Formula & Space group & Case & Functional & Q$_{Bader}$(Pb), q = +2 [e] & Q$_{Bader}$(Pb), q = +1 [e] & Q$_{Bader}$(Pb), q = 0 [e] \\
\hline
MgZnO2 & Pmc21 & Pb on Mg's site, an ordered alloy & DFT-r2SCAN & 1.99 & 1.57 & 1.26 \\